First-principles data

Calculations on Cs3NaAu2Bi2 in C2/m with HSEsol yield a net magnetic moment μ of 0.00 Bohr magnetons per atom.
With r2SCAN+rVV10, we obtain for NbTeF$_2$ in P2/m a net magnetic moment μ of 0.00 Bohr magnetons per atom.
With r2SCAN+U, we obtain for AlGeTaO₆ in P4₂nm a net magnetic moment μ of 0.00 Bohr magnetons per atom.
With optB86b-vdW, we obtain for Sr4Bi2Te in I-42d a net magnetic moment μ of 0.00 Bohr magnetons per atom.
Calculations on Ag$_3$CuTeSe in I2$_1$3 with HSE06+D3 yield a net magnetic moment μ of 0.00 Bohr magnetons per atom.
With r²SCAN, we obtain for YbHgI₂ in P3̄m1 a net magnetic moment μ of 0.00 Bohr magnetons per atom.
Calculations on FeRhGa$_2$ in Fm-3m with GGA-PBEsol yield a net magnetic moment μ of 0.00 Bohr magnetons per atom.
Calculations on Ta$_4$Si$_3$ in I-43d with r²SCAN yield a net magnetic moment μ of 0.00 Bohr magnetons per atom.
Calculations on Li2CoH2 in I4/mmm with r2SCAN+rVV10 yield a net magnetic moment μ of 0.22 Bohr magnetons per atom.
Calculations on Sr$_3$La$_2$As$_4$ in Pnma with r²SCAN yield a net magnetic moment μ of 0.00 Bohr magnetons per atom.
Calculations on Co$_3$CuSb$_{12}$ in R-3 with r²SCAN yield a net magnetic moment μ of 0.00 Bohr magnetons per atom.
With r2SCAN+U, we obtain for CoFe3In3O10 in R3m a net magnetic moment μ of 0.00 Bohr magnetons per atom.
Calculations on CrAl$_4$C$_4$ in P2$_1$/m with GGA-PBEsol yield a net magnetic moment μ of 0.00 Bohr magnetons per atom.
With r2SCAN+rVV10, we obtain for HgGaTeSeI in Cm a net magnetic moment μ of 0.00 Bohr magnetons per atom.
With r²SCAN, we obtain for ordered Cs$_2$Te$_{0.25}$Se$_{0.75}$ in Pm-3m a net magnetic moment μ of 0.00 Bohr magnetons per atom.
With r2SCAN+rVV10, we obtain for K2SnI6 in I4/m a net magnetic moment μ of 0.00 Bohr magnetons per atom.
With r²SCAN, we obtain for BaMnIrO$_6$ in P-31c a net magnetic moment μ of 0.00 Bohr magnetons per atom.
Calculations on NiBTe$_3$ in P-31m with r2SCAN+rVV10 yield a net magnetic moment μ of 0.00 Bohr magnetons per atom.
With r2SCAN+rVV10, we obtain for Y$_2$Te$_2$S in C2/m a net magnetic moment μ of 0.00 Bohr magnetons per atom.
Calculations on TmFe8Si4 in I4/mmm with r²SCAN (remark: 4f moments left out) yield a net magnetic moment μ of 1.45 Bohr magnetons per atom.
With r2SCAN+rVV10, we obtain for LaAg3Sb2 in Pmma a net magnetic moment μ of 0.00 Bohr magnetons per atom.
With vdW-DF3-opt2, we obtain for NaSrMgBiTe in P4/nmm a net magnetic moment μ of 0.00 Bohr magnetons per atom.
With r2SCAN+rVV10, we obtain for CoNb$_4$SiTe$_4$ in Ibam a net magnetic moment μ of 0.00 Bohr magnetons per atom.
With r²SCAN, we obtain for V3Mn5NiGa3 in I-4m2 a net magnetic moment μ of 0.83 Bohr magnetons per atom.